Calculated properties

crystal & case & functional & remark & base-10 logarithm of the per-site net rate in s⁻¹ at 150 °C, assuming no competing reactions & base-10 logarithm of the per-site net rate in s⁻¹ at 250 °C, assuming no competing reactions & base-10 logarithm of the per-site net rate in s⁻¹ at 350 °C, assuming no competing reactions \\
\hline
amorphous SiO2 with 4.1 OH per nm² & reaction O-H* + Ti(NMe2)4 → O-Ti(NMe2)3* + HNMe2 (Ti(NMe2)4 = tetrakis(dimethylamido)titanium) at a full inhibitor layer of bis(dimethylamino)dimethylsilane (bound by SiMe2(NMe2)2 + H* → SiC4H12N* + C2H7N; 2.1 per nm²), 1.45 nm² cell, gas at 10 Pa & transition-state theory on ωB97M-V//r2SCAN+rVV10 & not checked against measurements; an unconfirmed saddle; one patch of a glass that a learned potential made; the slab has a lower form; with estimated vibrations & -0.3 & -1.0 & -1.4 \\